At the transition-state theory on rev-vdW-DF2//r2SCAN+rVV10 level, the reaction MoOCl4 → MoOCl3* + Cl* at a full inhibitor layer of 3-hexyne (bound by hexyne → C6H9* + ½ H2; 3.3 per nm²) on bare Mo(110) (1.54 nm² cell, gas at 10 Pa) (remark: not checked against measurements; the adsorbed precursor is ionized, so this holds only at about one per cell; with estimated vibrations) shows a log10 of forward reaction events per site per second at 400 °C, disregarding the reverse reaction of 4.1.
At the transition-state theory on rev-vdW-DF2//r2SCAN+rVV10 level, the reaction MoCl5 → MoCl4* + Cl* at a full inhibitor layer of aniline (bound by aniline → C6H6N* + H*; 1.4 per nm²), less one molecule per cell, on dried amorphous SiO2, with strained, exposed Si and 1.4 free OH per nm² (1.45 nm² cell, gas at 10 Pa) (remark: not checked against measurements; one patch of a glass that a learned potential made; the slab has a lower form; with estimated vibrations) shows a log10 of forward reaction events per site per second at 400 °C, disregarding the reverse reaction of 4.1.
According to transition-state theory on r2SCAN+rVV10, the reaction SiH2I2 → SiH2I* + I* on bare TiN(100) (1.16 nm² cell, gas at 10 Pa) (remark: this method missed its lab check on sticking probabilities; no saddle was found) has a log10 of forward reaction events per site per second at 250 °C, disregarding the reverse reaction of 4.1.